Computed values

At the DFT-PBE level, ilmenite nickel titanate (uniaxially strained by +2.4% along [1$\bar{1}$00]) (remark: doubtful) shows a conduction-band effective mass of 2.55 m0.

According to MACE-MPA-0 (machine-learned potential), Ni$_{6}$PtCoSi$_{4}$ [Pm, #6] (uniaxially strained by -0.8% along [010]) has an atomic volume of 11.4 Å3/atom.

According to DFT-PBE, HfMoN2 [P-3m1] has an atomic volume of 11.0 Å3/atom.

At the DFT-PBE level, Co$_{2}$MoHfSi$_{2}$ [Pmc2$_{1}$, #26] (ε$_{biax}$ = +1.5% in the (001) plane, all other strains zero) shows a DOS within ~0.4 eV of E$_{F}$ of 0.616 states/eV per atom, an energy difference ΔE with respect to the unstrained lattice of 8.734 meV atom⁻¹ and a mean biaxial stress (tension positive) of 6.830 GPa.

At the PBE+D3(BJ) level, gold(I) bromide [P4$_{2}$/ncm, #138] (uniaxially strained by -4.5% along [100]) shows a frequency of the lowest Γ-point optical mode (negative values denote imaginary frequencies) of 20.39 1/cm.

At the DFT (LDA) level, TiMo2 [I4/mmm] shows a DOS within ~0.2 eV of E$_{F}$ of 0.749 states/eV per atom and a mean Fermi speed of 5.112 10⁵ m/s.

According to DFT-PBE, SnPb$_{2}$Se$_{2}$Te [I4mm, #107] (uniaxially strained by -1.5% along [100]) has an energy difference ΔE with respect to the unstrained lattice of 1.114 meV atom⁻¹ and a σ (uniaxial, tension positive) of -0.748 GPa.

According to r2SCAN+D3(BJ), chalcopyrite LiInTe2 [I-42d] has a bulk modulus K of 28 GPa.